B3LYP predicts that Hf$_{4}$Zr$_{3}$TiS$_{16}$ in P$\bar{3}$m1, No. 164 (remark: doubtful: it includes the strain energy of another functional's geometry) has an energy relative to the composition-weighted average of HfZrS$_{4}$ and HfTiS$_{4}$ in their P$\bar{3}$m1 forms of 1.916 meV atom⁻¹.